## amorphous InGaZnO4 quenched at 270 K/ps, O atom (neighbours Zn at 1.88 Å (which has 4 O), In at 2.15 Å (5 O), In at 2.21 Å (6 O), In at 2.49 Å (6 O)), undefected host, quenched structure no. 4
DFT (r2SCAN) results
remark: not checked against measurements; a learned potential made the glass
O 1s binding energy shift without final-state effects, relative to the O average in the defect-free film: -0.29 eV

## amorphous In-Ga-Zn-O (In:Ga:Zn = 5:1:6), O atom (bonded to 1 In and 3 Zn; 3.26 Å from the defect) at an O vacancy (charge +2; the missing O was bonded to 1 In and 3 Zn; nearest metals Zn at 2.0 Å, In at 2.3 Å, Zn at 2.4 Å, Zn at 2.5 Å and In at 3.6 Å)
DFT (r2SCAN) results
remark: not checked against measurements; a learned potential made the glass; without the cell's charged background, about 0.2 eV higher per unit of positive charge; with the core hole its sign may differ
O 1s binding energy shift without final-state effects, relative to the O average in the defect-free film: 0.47 eV
initial-state O 1s core-level shift (CLS) from the same atom's binding energy in the pristine structure: 0.15 eV

## amorphous In-Ga-Zn-O (In:Ga:Zn = 2:1:1), O atom (bonded to 1 In, 1 Ga and 1 Zn; 2.76 Å from the defect) at an O vacancy (charge 0; the missing O was bonded to 2 In, 1 Ga and 1 Zn; nearest metals Ga at 1.7 Å, In at 2.0 Å, In at 2.2 Å, Zn at 2.2 Å and Zn at 3.1 Å)
DFT (r2SCAN) results
remark: not checked against measurements; a learned potential made the glass; it may ionize in a larger cell; with the core hole its sign may differ
O 1s binding energy shift without final-state effects, relative to the O average in the defect-free film: 0.30 eV
initial-state O 1s core-level shift (CLS) from the same atom's binding energy in the pristine structure: -0.05 eV

## amorphous In-Ga-Zn-O (In:Ga:Zn = 10:1:1), O atom (bonded to 4 In; 3.38 Å from the defect) at an O vacancy holding one H (charge +1; as H on metal; the missing O was bonded to 4 In; nearest metals In at 2.0 Å, In at 2.3 Å, In at 2.6 Å, In at 2.7 Å and Ga at 3.4 Å)
DFT (r2SCAN) results
remark: not checked against measurements; a learned potential made the glass; without the cell's charged background, about 0.2 eV higher per unit of positive charge; with the core hole its sign may differ
O 1s binding energy shift without final-state effects, relative to the O average in the defect-free film: -0.06 eV
initial-state O 1s core-level shift (CLS) from the same atom's binding energy in the pristine structure: -0.01 eV